First-principles data

elementary step CHC(O)O* + O* → CC(O)O* + OH* on Ir(211) / rev-vdW-DF2 / C-H distance in the transition state (breaking bond) 1.41 Å / H-O distance in the transition state (forming bond) 1.22 Å / magnitude of the transition state's imaginary frequency (rigid slab) 1465 cm-1 / net Bader charge on the adsorbate in the transition state -1.44 e / zero-point correction to the forward barrier -0.14 eV